{"compound": "bare MgO(100)", "system": "ordered monolayer of the carboxylic acid C11H5F17O2 (R-COOH → RCOO* + H*, R = 1H,1H,2H,2H-perfluorodecyl, H* on a surface anion), 3.79 molecules per nm², 2 per cell", "method": "rev-vdW-DF2", "remark": "this kind of calculation missed its lab check; such tilts were far too large", "mean tilt of the tails from the surface normal [degrees]": 25}
{"compound": "pristine Ag(111)", "system": "ordered monolayer of the sulfonic acid C18H38O3S (R-SO3H → RSO3* + ½ H2, R = octadecyl), 3.97 molecules/nm², 2 per cell", "method": "rev-vdW-DF2", "remark": "this kind of calculation missed its lab check; such tilts were far too large", "mean tilt of the tails from the surface normal [degrees]": 48}
{"compound": "bare RuO2(110)", "system": "ordered monolayer of the alcohol C8H18O (R-OH → RO* + H*, R = octyl, H* on a surface anion), 5.1 molecules per nm², 2 per cell", "method": "rev-vdW-DF2", "remark": "this kind of calculation missed its lab check; r2SCAN+rVV10's magnetism here may be an artefact; such tilts were far too large; protons moved, so the layer isn't quite the equation's product; without spin, though the layer may be magnetic", "mean tilt of the tails from the surface normal [degrees]": 21.5}
{"compound": "bare GaN(10-10)", "system": "ordered monolayer of the sulfonic acid C6H6O3S (R-SO3H → RSO3* + H*, R = phenyl, H* on a surface anion), 2.43 molecules per nm², 2 per cell", "method": "rev-vdW-DF2", "remark": "this kind of calculation missed its lab check; such tilts were far too large", "mean tilt of the tails from the surface normal [degrees]": 61.5}
{"compound": "bare tetragonal SrTiO3(001), TiO2-ended", "system": "ordered monolayer of the thiol C18H38S (R-SH → RS* + H*, R = octadecyl, H* on a surface anion), 4.95 molecules per nm², 3 per cell", "method": "rev-vdW-DF2", "remark": "this kind of calculation missed its lab check; such tilts were far too large; protons moved, so the layer isn't quite the equation's product", "mean tilt of the tails from the surface normal [degrees]": 31}
{"compound": "bare NiAl(110)", "system": "ordered monolayer of the amine C12H27N (R-NH2 → RNH2*, R = dodecyl), 3.46 molecules per nm², 2 per cell", "method": "rev-vdW-DF2", "remark": "this kind of calculation missed its lab check; such tilts were far too large", "mean tilt of the tails from the surface normal [degrees]": 55}
{"compound": "pristine Ta(110)", "system": "ordered monolayer of the amine C12H27N (R-NH2 → RNH2*, R = dodecyl), 3.72 molecules/nm², 2 per cell", "method": "rev-vdW-DF2", "remark": "this kind of calculation missed its lab check; such tilts were far too large", "mean tilt of the tails from the surface normal [degrees]": 49.5}
{"compound": "bare (101) surface of anatase TiO2", "system": "ordered monolayer of the thiol C11H25NS (R-SH → RS* + H*, R = 11-aminoundecyl, H* on a surface anion), 5.17 molecules/nm², 2 per cell", "method": "rev-vdW-DF2", "remark": "this kind of calculation missed its lab check; such tilts were far too large; protons moved, so the layer isn't quite the equation's product", "mean tilt of the tails from the surface normal [degrees]": 30.5}